DFT results

Crystal & Case & Functional & Remark & Result \\
\hline
a-In-Zn-O (cation ratio In:Zn = 1:3) & Zn atom (bonded to 4 O; 3.29 Å from the defect) at an O vacancy (charge +2; the missing O was bonded to 4 Zn; nearest metals Zn at 2.4 Å, Zn at 2.5 Å, Zn at 2.6 Å, Zn at 2.6 Å and Zn at 3.3 Å) & HSE06 on r2SCAN geometries & such values missed their lab check; a learned potential made the glass; includes a lasting rearrangement of the glass & ⁶⁷Zn NMR quadrupolar coupling parameter C_Q 18.2 MHz \\
a-InGaZnO$_4$ obtained at a quenching rate of 3 K ps⁻¹ & Zn atom (bonded to 4 O; 3.55 Å from the defect) at an O vacancy (charge 0; the missing O was bonded to 2 Ga and 1 Zn; nearest metals Ga at 1.4 Å, Zn at 1.4 Å, Ga at 2.1 Å, Zn at 3.5 Å and Zn at 3.6 Å) & DFT-r2SCAN & such values missed their lab check; a learned potential made the glass & ⁶⁷Zn NMR quadrupolar coupling parameter C_Q 26.3 MHz; EFG asymmetry parameter η 0.62 \\
a-Ga-Zn-O (cation ratio Ga:Zn = 1:2) & Zn atom (bonded to 4 O; 2.12 Å from the defect) at an O vacancy (charge +2; the missing O was bonded to 4 Zn; nearest metals Zn at 2.1 Å, Zn at 2.4 Å, Zn at 2.5 Å, Zn at 2.9 Å and Ga at 3.0 Å) & LAK on r2SCAN geometries & such values missed their lab check; a learned potential made the glass; includes a lasting rearrangement of the glass; the sign means little, as η is near 1 & ⁶⁷Zn NMR quadrupolar coupling parameter C_Q 23.2 MHz \\
amorphous In-Ga-Zn oxide (In:Ga:Zn = 5:1:3) & Zn atom (with a share of the trapped electrons; neighbours O at 1.95, 1.98 and 2.11 Å; nearest metal Ga at 2.38 Å; 1.71 Å from the defect) at an O vacancy (charge 0; the missing O was bonded to 2 In, 1 Ga and 1 Zn; nearest metals Ga at 1.7 Å, Zn at 1.7 Å, In at 2.5 Å, In at 3.0 Å and Ga at 3.5 Å) & HSE06 on r2SCAN geometries & such values missed their lab check; a learned potential made the glass & ⁶⁷Zn NMR quadrupolar coupling parameter C_Q 20.9 MHz; EFG asymmetry parameter η 0.46 \\
a-In-Zn-O (cation ratio In:Zn = 1:5) & Zn atom (bonded to 3 O; 1.66 Å from the defect) at an O vacancy (charge 0; the missing O was bonded to 1 In and 4 Zn; nearest metals Zn at 1.7 Å, Zn at 1.7 Å, In at 2.3 Å, Zn at 2.3 Å and Zn at 2.4 Å) & DFT-r2SCAN & such values missed their lab check; a learned potential made the glass; it may ionize in a larger cell; the sign means little, as η is near 1 & ⁶⁷Zn NMR quadrupolar coupling parameter C_Q 18.6 MHz; EFG asymmetry parameter η 0.91 \\
amorphous In-Ga-Zn-O (In:Ga:Zn = 1:1:2) & Zn atom (bonded to 4 O at 1.90 to 2.13 Å), defect-free, quenched sample 5 & DFT-r2SCAN & such values missed their lab check; a learned potential made the glass; the sign means little, as η is near 1 & ⁶⁷Zn NMR quadrupolar coupling parameter C_Q 26.9 MHz; EFG asymmetry parameter η 0.94 \\
amorphous In-Ga-Zn oxide (In:Ga:Zn = 1:3:6) & Zn atom (bonded to 4 O; 2.96 Å from the defect) at an O vacancy (charge 0; the missing O was bonded to 1 In and 2 Zn; nearest metals Zn at 1.6 Å, Zn at 1.7 Å, In at 1.9 Å, Zn at 3.0 Å and Zn at 3.0 Å) & HSE06 on r2SCAN geometries & such values missed their lab check; a learned potential made the glass & ⁶⁷Zn NMR quadrupolar coupling parameter C_Q -19.0 MHz \\